DFT results

hydroxylated anatase TiO2(001), with 4.7 terminal OH per nm², surface Ti atom (bonded to 4 O, and to O of the adsorbate; 1.6 Å below the adsorbate-free surface's top heavy atom) beside the adsorbed product of the step OH* + HCOOH → O2CH* + H2O, coverage 0.78 per nm² | HSE06 ΔSCF on r2SCAN+rVV10 geometries (remark: the real surface's full reconstruction is left out; the product may have lower forms; less sure for a transition metal in a compound) | core-level Ti 2p3/2 binding-energy shift (relative to the substrate's own line) -0.46 eV